1. KLiB2O4 (space group I-4): r2SCAN meta-GGA average high-frequency dielectric constant 2.867, isotropically averaged refractive index n(λ → ∞) 1.693, birefringence Δn (ne − no) -0.009
2. Li2CdSiTe4 (space group I-42m): DFT (PBEsol) (remark: doubtful) average high-frequency dielectric constant 7.488, isotropically averaged refractive index n(λ → ∞) 2.736
3. ordered Na0.5K0.5In0.5Ga0.5F3 (space group F-43m): DFT-LDA average high-frequency dielectric constant 2.864, isotropically averaged refractive index n(λ → ∞) 1.692, birefringence Δn (ne − no) 0.000
4. Ca3ZnO4 (space group Cmmm): r2SCAN meta-GGA average high-frequency dielectric constant 3.869, isotropically averaged refractive index n(λ → ∞) 1.967
5. RbBeSb (space group P-6m2): DFT (PBEsol) (remark: doubtful) average high-frequency dielectric constant 7.890, c-axis κ_lat at 300 K 2.241 W/mK, isotropically averaged refractive index n(λ → ∞) 2.809
6. CsPbTlCl6 (space group P312): DFT (PBEsol) average high-frequency dielectric constant 3.069, isotropically averaged refractive index n(λ → ∞) 1.752
7. Cs2OsO2Br4 (space group C2/m): r2SCAN meta-GGA average high-frequency dielectric constant 2.984, isotropically averaged refractive index n(λ → ∞) 1.728
8. ordered Zr1.5Ti0.5N2O (space group Amm2): r2SCAN meta-GGA average high-frequency dielectric constant 5.827, isotropically averaged refractive index n(λ → ∞) 2.414
9. Rb2CdFCl3 (space group Immm): DFT (PBEsol) average high-frequency dielectric constant 2.787, isotropically averaged refractive index n(λ → ∞) 1.669
10. Ra3Sr2CaSe3Te3 (space group Cm): r2SCAN meta-GGA average high-frequency dielectric constant 5.117, isotropically averaged refractive index n(λ → ∞) 2.262
11. Cs2TeCl4IBr (space group I4mm): r2SCAN meta-GGA average high-frequency dielectric constant 3.503, isotropically averaged refractive index n(λ → ∞) 1.872, birefringence Δn (ne − no) 0.167
12. Cs2ZnPo2 (space group P-1): DFT (PBEsol) average high-frequency dielectric constant 5.212, isotropically averaged refractive index n(λ → ∞) 2.283